DFT results

Within r2SCAN+rVV10, the (001) surface of AgTa2F12 (P-1) is found to have a γ_surf of 0.1 J m⁻².
CaAu6Bi2(10-11) (No. 156) was studied in r2SCAN, where its γ_surf equals 0.7 J m⁻².
Within r2SCAN, Y3Ru(1 1 1) (No. 62) is found to have a γ_surf of 1.1 J m⁻².
Within r2SCAN+U, the (010) surface of YMoO3 (Pnma) (remark: may be polar) is found to have a γ_surf of 1.9 J m⁻².
CdAlSbTe(01-18) (No. 160) was studied in r2SCAN+rVV10, where its γ_surf equals 0.6 J m⁻².
ZrZn2Sn(1 1 0) (No. 123) was studied in r2SCAN, where its γ_surf equals 1.1 J m⁻².
Within r2SCAN+rVV10, Tl3OCl(11-20) (No. 194) is found to have a γ_surf of 0.3 J m⁻².
Within r2SCAN+rVV10, the (110) surface of Ag2HgTeBr2 (Cmc21) (remark: perhaps lowered by a distortion) is found to have a γ_surf of 0.2 J m⁻².
Ti8AlC4(1 1 0) (No. 87) was studied in r2SCAN, where its γ_surf equals 2.3 J m⁻².
chalcopyrite-type ZnGeP2(1 0 0) was studied in r2SCAN+rVV10, where its γ_surf equals 1.1 J m⁻².
Within r2SCAN+U, α-MnMoO4(0 1 0) is found to have a γ_surf of 0.4 J m⁻².
L12 Ni3Pt(1 1 1) (No. 221) was studied in r2SCAN, where its γ_surf equals 1.9 J m⁻².
Ti4AlN2(0 0 1) (No. 63) was studied in r2SCAN, where its γ_surf equals 2.1 J m⁻².
Tb3Cu4Sn4(0 0 1) (No. 71) was studied in r2SCAN+rVV10, where its γ_surf equals 1.5 J m⁻².
GdCo2Ni2B(1 1 1) (No. 35) was studied in r2SCAN, where its γ_surf equals 2.0 J m⁻².
Within r2SCAN, the (010) surface of NdRhIn2 (Cmcm) is found to have a γ_surf of 0.9 J m⁻².
Ni2GaAs(1 0 -1) (No. 14) (without spin polarization) was studied in r2SCAN, where its γ_surf equals 1.3 J m⁻².
Within r2SCAN, Cd2Si2Sb3P(3 0 -1) (No. 5) is found to have a γ_surf of 0.6 J m⁻².
Within r2SCAN, A15 Nb3Ge(2 1 0) (No. 223) is found to have a γ_surf of 2.1 J m⁻².
SrCaAl4O8(0 1 0) (No. 4) was studied in r2SCAN, where its γ_surf equals 1.5 J m⁻².
YNi3ZnB(10-10) (No. 191) (without spin polarization) was studied in r2SCAN, where its γ_surf equals 1.9 J m⁻².
P4O7Se(0 0 1) (No. 14) was studied in r2SCAN+rVV10, where its γ_surf equals 0.1 J m⁻².
Within r2SCAN, Ga2Ti5N3(01-18) (No. 166) is found to have a γ_surf of 2.0 J m⁻².
Within r2SCAN+rVV10, the (021) surface of Zn5In2Te8 (P2) is found to have a γ_surf of 0.5 J m⁻².
Fe2Be(3 3 2) (No. 140) was studied in r2SCAN, where its γ_surf equals 2.7 J m⁻².
Within r2SCAN, half-Heusler MnCoSb(2 1 0) (No. 216) is found to have a γ_surf of 1.5 J m⁻².
The (0001) surface of TlLaSe2 (R-3m) was studied in r2SCAN+rVV10, where its γ_surf equals 0.3 J m⁻².
Within r2SCAN+rVV10, the (33-1) surface of Cd3Se2S (Cc) is found to have a γ_surf of 0.5 J m⁻².
AgAsO2(2 0 1) (No. 5) was studied in r2SCAN, where its γ_surf equals 0.4 J m⁻².
Within r2SCAN, Mn3P(1 1 0) (No. 82) is found to have a γ_surf of 1.1 J m⁻².
Within r2SCAN, Ba2Mg3H10(1 1 -1) (No. 12) is found to have a γ_surf of 0.6 J m⁻².
The (40-1) surface of KBi5S8 (Cm) was studied in r2SCAN, where its γ_surf equals 0.2 J m⁻².